At the r²SCAN+U level, FeSbO₂ (space group R3̄m) shows an E_f of -1.2 eV per atom.